An O atom (neighbours Ga at 1.89 Å (which has 4 O), Ga at 1.92 Å (4 O), In at 2.37 Å (6 O), In at 2.38 Å (4 O); 2.63 Å from the defect) at an O vacancy (charge +1; the missing O was bonded to 2 In and 1 Ga; nearest metals In at 2.0 Å, In at 2.1 Å, Ga at 2.3 Å, Ga at 3.5 Å and In at 3.8 Å) in amorphous InGaZnO4 quenched at 270 K/ps was studied in r²SCAN (remark: not checked against measurements; a learned potential made the glass; this form is never the stable one in HSE06), where its ¹⁷O Fermi contact term equals -66.8 MHz, its smallest-magnitude principal component of the oxygen-17 hyperfine interaction equals -57.1 MHz, its intermediate-magnitude ¹⁷O A-tensor principal component equals -57.2 MHz and its principal value of A(¹⁷O) with the largest magnitude equals -86.2 MHz.